Formula & Symmetry & Case & Functional & Remark & Result \\
\hline
TaIr$_{2}$ intermetallic & Pnma, no. 62 & Ti-on-Ta substitution, 1 in every 8 substituted & DFT-HSE06 & - & substitution energy -0.34 eV \\
Na3Ca3AlP4 & P63mc & Si substituting for P (4-fold site), 1 in 16 & DFT-r2SCAN & - & net spin moment of the cell 0.992 μB; largest spin moment on one atom 0.249 μB \\
Ag$_{2}$GeS$_{4}$Sb & Pmn2$_{1}$, no. 31 & - & DFT-PBEsol & - & volume 21.0 Å³/atom \\
ordered Hf$_{0.5}$Zr$_{1.5}$Au & P4mm, no. 99 & (110) surface plane, film thickness 6.9 Å & DFT-r2SCAN & - & mean distance to the nearest neighbour 2.863 Å; distance between the film's outermost nuclei 4.776 Å; shortest distance between two atoms 2.746 Å \\
Ag$_{13}$In$_{3}$ intermetallic & Amm2, no. 38 & - & DFT-HSE06 & doubtful & density of states within about 0.4 eV of the Fermi level 0.228 states/eV per atom \\
Sr2RhGa & R3m & (11-20) surface, 6.4 Å film & DFT-r2SCAN & - & surface energy 0.73 J/m2 \\
CaGa$_{4}$O$_{7}$ (calcium gallium oxide) & C2/c, no. 15 & Mo-on-Ca substitution, 1 in every 4 substituted & PBEsol+DMFT & - & largest lasting moment of a d shell in the paramagnet 3.803 μB; largest instantaneous moment of a d shell 3.867 μB \\
Ba$_{4}$Bi$_{2}$O (barium bismuth oxide) & I4mm, no. 107 & (100) surface plane, film thickness 5.2 Å & PBEsol+D3(BJ) & doubtful: it includes the strain energy of another functional's geometry & surface energy 0.74 J/m2 \\
Ba2Se3 & Cmc21 & (010) surface, 17.6 Å film & DFT-PBEsol & - & calculated band gap 1.56 eV \\
FrK2NbO4 & I-42m & - & DFT-PBEsol & - & hole mass (harmonic mean over directions) 2.658 m_e; shear modulus (Hill average) 10.38 GPa; Young's modulus (Hill average) 28.11 GPa; elastic constant C11 67.31 GPa; elastic constant C12 18.48 GPa \\
Ca$_{2}$MgS$_{3}$ (calcium magnesium sulfide) & P$\bar{3}$m1, no. 164 & Sb-on-Mg substitution, 1 in every 4 substituted & DFT-PBEsol & - & calculated widest gap near the Fermi level 1.927 eV; calculated gap between filled and empty levels 0.000 eV \\
Sr3AsSb & Pmmn & (100) surface, 9.5 Å film & PET-OMAD-S+D3(BJ) (machine-learned potential) & - & surface energy 1.00 J/m2 \\
RuCu$_{3}$Al$_{8}$ intermetallic & Pm$\bar{3}$m, no. 221 & Si-on-Al substitution, 1 in every 32 substituted & DFT-r2SCAN & - & substitution energy 0.16 eV \\
BaBi$_{3}$ intermetallic & Pm$\bar{3}$m, no. 221 & (111) surface plane, film thickness 11.7 Å & DFT-HSE06 & - & calculated band gap 0.00 eV \\
ordered InTe$_{0.5}$Se$_{0.5}$ & R$\bar{3}$m, no. 166 & P-on-Se substitution, 1 in every 7 substituted & PET-OMat-S (machine-learned potential) & - & substitution energy 0.75 eV \\
RhTaO$_{4}$ (rhodium tantalum oxide) & P2/c, no. 13 & - & DFT-HSE06 & - & energy of formation -2.09 eV/atom \\
V$_{2}$Sn intermetallic & I4/mmm, no. 139 & (101) surface plane, film thickness 15.2 Å & MS0 & doubtful: it includes the strain energy of another functional's geometry & surface energy 2.07 J/m2 \\
CdSTe$_{2}$Zn$_{2}$ & Imm2, no. 44 & - & DFT-PBEsol & - & bulk modulus 54 GPa \\
NbS$_{6}$Se$_{4}$Sn$_{4}$ & P3m1, no. 156 & - & HISS & - & density of states within about 0.4 eV of the Fermi level 0.129 states/eV per atom \\
Cd$_{3}$Se$_{2}$Te$_{2}$Zn & R3m, no. 160 & S-on-Se substitution (site 1 of 2), 1 in every 8 substituted & PBEsol+D3(BJ) & - & calculated gap between filled and empty levels 0.124 eV \\
Ti$_{3}$Ru$_{3}$Ni$_{2}$Al$_{2}$ intermetallic & Amm2, no. 38 & (010) surface plane, film thickness 4.1 Å & HSEsol & - & work function 4.39 eV \\
As$_{2}$Ga$_{3}$P & C2, no. 5 & (100) surface plane, film thickness 5.9 Å & vdW-DF-cx & - & electron affinity 4.72 eV \\
SrAg$_{6}$Zn$_{6}$ intermetallic & C2/m, no. 12 & neutral Zn-on-Ag antisite defect (site 2 of 3), relative to the pure elements, supercell of 26 atoms & AM05 & doubtful: it includes the strain energy of another functional's geometry & defect formation energy 0.14 eV \\
Mo$_{3}$SSe$_{7}$W & P3m1, no. 156 & neutral interstitial Se, 36-atom simulation cell & DD-r2SCANH & - & calculated widest gap near the Fermi level 0.679 eV; calculated gap between filled and empty levels 0.679 eV \\